Calculated properties

Q: What does harmonic transition-state theory on optB88-vdW//rev-vdW-DF2 give for the reaction CO2* → CO* + O* on Ru(10-15) precovered with 8.9 O per nm² (1.35 nm² cell) (remark: the same calculation in rev-vdW-DF2 missed its lab check on clean surfaces' barriers; the layer rearranges into a higher form than its reference, and a lower one may exist; the barrier may be too high, as the path starts above the reactants' lowest state; the search may have missed a lower arrangement of the layer)?
A: The log10 of the site-normalized backward rate constant in s⁻¹ at unit coverages, 300 °C is 5.2.

Q: What does harmonic transition-state theory on optB88-vdW//rev-vdW-DF2 give for the reaction SiH2I2* → SiHI2* + H* on Ni/Si-terminated NiSi(111) precovered with 1.9 dmap per nm² (1.54 nm² cell, dmap: 1-dimethylamino-2-propoxide) (remark: the same calculation in rev-vdW-DF2 missed its lab check on clean surfaces' barriers; the layer rearranges into a lower form than its reference; the layer has a lower arrangement that the search missed)?
A: The log10 of the site-normalized backward rate constant in s⁻¹ at unit coverages, 300 °C is 2.7.

Task: estimate the harmonic transition-state theory on r2SCAN+rVV10//rev-vdW-DF2 result for the reaction Rh(C2H4)2(Cp)* + H* → Rh(C2H4)2* + CpH* on Rh(100) (remark: the same calculation in rev-vdW-DF2 missed its lab check on barriers; the path may rise further; the barrier may be far too high, as the path may not begin at the reactant's lowest pose; only an estimate, as no saddle converged).
Answer: log10 of the site-normalized backward rate constant in s⁻¹ at unit coverages, 300 °C 0.2

Task: estimate the harmonic transition-state theory on rev-vdW-DF2 result for the reaction CH3CH2I* → CH3CHI* + H* on Ir(111) precovered with 2.9 PF3 per nm² (1.03 nm² cell) (remark: this method missed its lab check on clean surfaces' barriers; an adsorbed state may be short-lived; further bonds break past the saddle).
Answer: log10 of the site-normalized backward rate constant in s⁻¹ at unit coverages, 300 °C 5.9

Q: What does harmonic transition-state theory on optB88-vdW//rev-vdW-DF2 give for the conversion of one adsorbed H2O2 to 2 adsorbed OH species on the molybdenum (110) surface precovered by C6H6 at an areal density of 1.7 per nm² (slab cell with a surface area of 1.75 nm²) (remark: the same calculation in rev-vdW-DF2 missed its lab check on clean surfaces' barriers; no saddle, as the path falls straight to the products; may be too fast, as any rise to the separated fragments isn't counted; a reactant or product has no intact minimum)?
A: The log10 of the site-normalized backward rate constant in s⁻¹ at unit coverages, 300 °C is -30.0.